Crystal & Space group & Case & Functional & Remark & Result \\
\hline
Ti₃SrBa₂O₉ & Cmmm, #65 & at 4 GPa & rigid-ion Morse (force field) & - & volume 12.3 Å³/atom \\
WVS4 & P-6m2 & - & GGA-PBE & - & net magnetization 0.14 μB per atom \\
MoW₂O₉ & Cmmm, #65 & +2.25% biaxial strain in the (001) plane & GGA-PBE & doubtful & E(ε) − E(0) 19.48 meV per atom \\
KLaSn2O6 & P4/mmm & - & SevenNet-l3i5 (machine-learned potential) & without LO-TO splitting & highest optical phonon frequency at Γ 686 cm-1 \\
Sn₃S₄Se₂ & - & atomically thin sheet & GGA-PBEsol & doubtful & E_vac − E_CBM 5.12 eV \\
CuPt-ordered In₀.₅Ga₀.₅Sb & - & +2% uniaxial strain along [11-20] & AM05 & doubtful: it includes the strain energy of another functional's geometry & E(ε) − E(0) 1.580 meV per atom \\
SnPbSbCl & Amm2, #38 & - & rev-vdW-DF2 & - & volume 30.2 Å³/atom \\
MoTa₅C₃N₃ & P3m1, #156 & -2% uniaxial strain along [11-20] & DFT-LDA & - & volume 10.3 Å³/atom \\